Task: estimate the r²SCAN result for P on Ga's site in GaAl7N8 (space group Cm) (an ordered alloy).
Answer: distance between P and its nearest neighbor N in the -2 charge state 1.82 Å and Δr(P) from the lattice site, q = -2 0.60 Å

Task: estimate the r²SCAN result for P replacing Al (PAl) in InAl7N8 (space group Cm) (an ordered alloy, on the 2a site with 4 N neighbours at a mean 1.91 Å).
Answer: distance between P and its nearest neighbor N in the -2 charge state 1.86 Å and Δr(P) from the lattice site, q = -2 0.69 Å